[r²SCAN+D3(BJ)] Sb2SeTe2 [P-1], neutral selenium antisite on the tellurium site (Se_{Te}) (site 3 of 3), 30-site supercell, all Δμ = 0 relative to the elemental phases: formation energy E_f = -0.28 eV
[mBEEF] ordered MgIn4.5Ga0.5 [P4/mmm], neutral indium self-interstitial (In_{i}), 24-site supercell, all Δμ = 0 relative to the elemental phases (remark: doubtful: it includes the strain energy of another functional's geometry): formation energy E_f = 0.03 eV
[SOGGA] Ag2CuAl2 [R-3m], neutral aluminum vacancy (V_{Al}), 35-site supercell, all Δμ = 0 relative to the elemental phases (remark: doubtful: it includes the strain energy of another functional's geometry): formation energy E_f = 1.35 eV
[r2SCAN meta-GGA] TiCrC2 [P63/mmc], neutral carbon vacancy (V_{C}), 32-site supercell, all Δμ = 0 relative to the elemental phases: formation energy E_f = 1.03 eV
[rev-vdW-DF2] Ba2TiTaO6 [Fm-3m], neutral Ti vacancy, 40-atom cell, from the pure elements (remark: doubtful: it includes the strain energy of another functional's geometry): formation energy E_f = 5.28 eV
[rVV10] ordered MoS0.5Te1.5 [P-6m2], neutral sulfur self-interstitial (S_{i}), 48-site supercell, all Δμ = 0 relative to the elemental phases (remark: doubtful: the cells may differ in a second way, such as a distortion that only some of them made, so their differences needn't come from the stated change): formation energy E_f = 1.59 eV
[r²SCAN+SOC] Mo8P5 [Pm], neutral Mo vacancy (site 5 of 8), 26-atom cell, Mo-rich (remark: doubtful: it includes the strain energy of another functional's geometry): formation energy E_f = 1.26 eV
[HSE06 hybrid DFT] AlGeTe3, neutral Te vacancy in a sheet, 40-atom cell, from the pure elements (remark: doubtful: it includes the strain energy of another functional's geometry): formation energy E_f = 1.08 eV
[r²SCAN+D3(BJ)-ATM] ScIn6GaN8 [C2/m], neutral nitrogen vacancy (V_{N}) (site 3 of 4), 32-site supercell, all Δμ = 0 relative to the elemental phases (remark: doubtful: it includes the strain energy of another functional's geometry): formation energy E_f = 2.55 eV
[r²SCAN+D4] BSiPN4 [R3], neutral phosphorus vacancy (V_{P}), 49-site supercell, all Δμ = 0 relative to the elemental phases: formation energy E_f = 8.70 eV
[PET-OMat-S (machine-learned potential)] Pb2Sn3HgTe6 [P-1], neutral tellurium vacancy (V_{Te}) (next to 2 Hg, 1 Pb and 3 Sn), 36-site supercell, all Δμ = 0 relative to the elemental phases: formation energy E_f = 0.36 eV
[MACE-MPA-0+D3(BJ) (machine-learned potential)] Y2LuScO6 [P-6m2], neutral Y interstitial, 30-atom cell, from the pure elements: formation energy E_f = 2.50 eV
[SOGGA] Cs4HBr3 [Cmmm], neutral hydrogen self-interstitial (H_{i}), 32-site supercell, all Δμ = 0 relative to the elemental phases (remark: doubtful: it includes the strain energy of another functional's geometry): formation energy E_f = 0.46 eV
[rev-vdW-DF2] W3MoSSe7 [Cm], neutral W vacancy (next to 6 Se), 24-atom cell, from the pure elements: formation energy E_f = 4.43 eV
[MS0] Ta4Cr3 [P6/mmm], neutral tantalum vacancy (V_{Ta}) (14-fold site), 28-atom supercell, Cr-rich conditions (remark: doubtful: it includes the strain energy of another functional's geometry): formation energy E_f = 3.51 eV
[DFT (PBEsol)] Y3Co7Ni2 [C2/m], neutral nickel vacancy (V_{Ni}), 36-site supercell, all Δμ = 0 relative to the elemental phases (remark: doubtful: it relaxed to a cell whose proportions differ from the given one's by over 8%): formation energy E_f = 1.44 eV
[MACE-MPA-0 (machine-learned potential)] BaGa2Ge2 [Cmcm], neutral barium vacancy (V_{Ba}), 30-site supercell, all Δμ = 0 relative to the elemental phases: formation energy E_f = 2.52 eV
[r²SCAN+SOC] TaW2SnS8 [P3m1], neutral W vacancy (site 1 of 2), 36-atom cell, from the pure elements (remark: doubtful: it includes the strain energy of another functional's geometry): formation energy E_f = 5.03 eV
[r²SCAN+D3(BJ)-ATM] Nb14ZnSn [P4/mmm], neutral niobium vacancy (V_{Nb}) (site 1 of 5), 32-site supercell, all Δμ = 0 relative to the elemental phases: formation energy E_f = 2.06 eV
[vdW-DF2] Lu2AlNbO7 [Cm], neutral oxygen vacancy (V_{O}) (site 4 of 5), 33-site supercell, all Δμ = 0 relative to the elemental phases (remark: doubtful: it includes the strain energy of another functional's geometry): formation energy E_f = 6.11 eV
[r2SCAN meta-GGA] TaNbMoAl9 [Fmm2], neutral Al vacancy (next to 8 Al, 2 Mo and 2 Ta), 36-atom cell, from the pure elements: formation energy E_f = 1.36 eV
[r2SCAN meta-GGA] HfPdZn4 [P4/mmm], neutral zinc vacancy (V_{Zn}) (13-fold site), 24-site supercell, all Δμ = 0 relative to the elemental phases: formation energy E_f = 1.38 eV
[DFT-LDA] HgSnS [P-1], neutral S vacancy, 36-atom cell, from the pure elements (remark: doubtful: it includes the strain energy of another functional's geometry): formation energy E_f = 1.95 eV
[HSE06 hybrid DFT] Sn3Ge3STe5 [P1], neutral germanium vacancy (V_{Ge}) (next to 2 S and 4 Te), 24-site supercell, all Δμ = 0 relative to the elemental phases (remark: doubtful: it includes the strain energy of another functional's geometry): formation energy E_f = -0.01 eV